Crystal  Case  Method  Remark  Result
hydroxylated α-cristobalite SiO2(101) (single silanols, 4.9 OH/nm²)  O atom (in C8H14HfNO; bonded to C and Hf; accepting an H bond from O) of the adsorbed product of the step O-Hf(C5H5)(NMe2)2* + MeOH → O-Hf(C5H5)(NMe2)(OMe)* + HNMe2 (earlier: HfCp(NMe2)3 binds at O-H and loses NMe2 as HNMe2), coverage 0.61 per nm²  r2SCAN+rVV10  the product may have lower forms  length of the O–C bond 1.41 Å; length of the O–Hf bond 1.95 Å; H···A distance as acceptor A in O–H···A 1.68 Å; z − z(top heavy atom of the adsorbate-free surface) 1.6 Å
hydrogen-passivated Si(100)-2×1 surface with a single H on every dimer atom  O atom (in C6H15O3Si; bonded to C and Si; one of 3 alike) of the adsorbed product of the step Si-H* + Si(OEt)4 → Si-Si(OEt)3* + EtOH, coverage 0.85 per nm²  r2SCAN+rVV10  the product may have lower forms  length of the O–C bond 1.43 Å; length of the O–Si bond 1.64 Å; z − z(top heavy atom of the adsorbate-free surface) 2.9 Å
clean Ru(0001) surface  O atom (bonded to C, and to Ru of the surface; accepting an H bond from O) of intact adsorbed acetylacetone (enol), coverage 0.99 per nm²  r2SCAN+rVV10  -  length of the O–C bond 1.33 Å; adsorbate–substrate bond distance d(O–Ru) 2.11 Å; H···A distance as acceptor A in O–H···A 1.58 Å; z − z(top heavy atom of the adsorbate-free surface) 2.1 Å